Computed values

## Y3AuAl3Ge2 (P-62m)
DFT-r2SCAN results
resistivity times mean free path along worst axis: 32.5 ×10⁻¹⁶ Ω m²

## CrHf₃Pt₁₂ (P4/mmm, #123)
DFT-r2SCAN results
electrons per atom (filled shells, Hf 5d): 2.9
band centre from the Fermi level (filled shells, Hf 5d): -4.02 eV
electrons per atom (filled shells, Cr 3d): 4.9
band centre from the Fermi level (filled shells, Cr 3d): -1.72 eV
electrons per atom (filled shells, Pt 5d): 8.9
band centre from the Fermi level (filled shells, Pt 5d): -3.70 eV

## FN₃O₂S₄ (P2₁/c, #14)
r2SCAN+rVV10 results
calculated least direct gap: 2.21 eV

## B₄Ru₄Sr (P4₂/n, #86)
DFT-r2SCAN results
mean Bader basin volume (Sr): 16.4 Å³
mean Bader basin volume (Ru): 15.5 Å³
mean Bader basin volume (B): 8.9 Å³